| Crystal | Space group | Functional | Result |
|---|---|---|---|
| VPd | P4/mmm | r2SCAN | current spin polarization (I_maj − I_min)/(I_maj + I_min) 0.00 %; min. plasma freq. over all directions 4.49 eV; maximum plasma frequency over all directions 4.56 eV; product of bulk resistivity and electron mean free path 8.4 10⁻¹⁶ Ω m²; resistivity–mean free path product along the most favorable axis 8.2 10⁻¹⁶ Ω m²; ρ0λ along the worst transport axis 8.8 10⁻¹⁶ Ω m² |
| YCo2Ga3 | P6/mmm | r2SCAN | current spin polarization (I_maj − I_min)/(I_maj + I_min) 0.00 %; min. plasma freq. over all directions 1.37 eV; maximum plasma frequency over all directions 2.46 eV; product of bulk resistivity and electron mean free path 35.6 10⁻¹⁶ Ω m²; resistivity–mean free path product along the most favorable axis 19.9 10⁻¹⁶ Ω m²; ρ0λ along the worst transport axis 58.7 10⁻¹⁶ Ω m² |
| OsIr3 | Pm-3m | r2SCAN | current spin polarization (I_maj − I_min)/(I_maj + I_min) 0.00 %; min. plasma freq. over all directions 9.44 eV; maximum plasma frequency over all directions 9.44 eV; product of bulk resistivity and electron mean free path 4.4 10⁻¹⁶ Ω m²; resistivity–mean free path product along the most favorable axis 4.4 10⁻¹⁶ Ω m²; ρ0λ along the worst transport axis 4.4 10⁻¹⁶ Ω m² |
| W2AlSi3 | P4mm | r2SCAN | current spin polarization (I_maj − I_min)/(I_maj + I_min) 0.00 %; min. plasma freq. over all directions 2.28 eV; maximum plasma frequency over all directions 4.06 eV; product of bulk resistivity and electron mean free path 18.4 10⁻¹⁶ Ω m²; resistivity–mean free path product along the most favorable axis 14.4 10⁻¹⁶ Ω m²; ρ0λ along the worst transport axis 40.2 10⁻¹⁶ Ω m² |
| Nb3SeS3 | P63/m | r²SCAN+rVV10 | current spin polarization (I_maj − I_min)/(I_maj + I_min) 0.00 %; Fermi velocity (RMS average) 2.12 10⁵ m/s; min. plasma freq. over all directions 0.79 eV; product of bulk resistivity and electron mean free path 44.2 10⁻¹⁶ Ω m²; resistivity–mean free path product along the most favorable axis 18.7 10⁻¹⁶ Ω m²; ρ0λ along the worst transport axis 138.6 10⁻¹⁶ Ω m² |
| Sc3Cu2Ga | P-3m1 | r2SCAN | current spin polarization (I_maj − I_min)/(I_maj + I_min) 0.00 %; min. plasma freq. over all directions 3.55 eV; maximum plasma frequency over all directions 3.76 eV; product of bulk resistivity and electron mean free path 14.0 10⁻¹⁶ Ω m²; resistivity–mean free path product along the most favorable axis 13.6 10⁻¹⁶ Ω m²; ρ0λ along the worst transport axis 14.8 10⁻¹⁶ Ω m² |
| Zr2Ni2In | P4/mbm | r2SCAN | current spin polarization (I_maj − I_min)/(I_maj + I_min) 0.00 %; min. plasma freq. over all directions 2.38 eV; maximum plasma frequency over all directions 4.98 eV; product of bulk resistivity and electron mean free path 16.1 10⁻¹⁶ Ω m²; resistivity–mean free path product along the most favorable axis 8.3 10⁻¹⁶ Ω m²; ρ0λ along the worst transport axis 30.3 10⁻¹⁶ Ω m² |
| CaHf3N4 | Cmmm | r2SCAN | current spin polarization (I_maj − I_min)/(I_maj + I_min) 0.00 %; min. plasma freq. over all directions 5.92 eV; maximum plasma frequency over all directions 6.26 eV; product of bulk resistivity and electron mean free path 12.8 10⁻¹⁶ Ω m²; resistivity–mean free path product along the most favorable axis 12.0 10⁻¹⁶ Ω m²; ρ0λ along the worst transport axis 13.4 10⁻¹⁶ Ω m² |